{"formula": "GaAs(100)-(2×2), ending in As-S pairs", "case": "recoil ejection of Ga from the surface, kick along the outward normal to the Ga atom, which has 3 Ga-As and 1 Ga-S bonds to the surface and lies 1.50 Å below the highest atom, 1.28 nm² cell at 0 K", "xc": "r2SCAN molecular dynamics", "remark": "not checked against measurements", "outward kinetic energy left to the Ga once it has escaped (estimated after a recoil of 9.38 eV) [eV]": 0.61}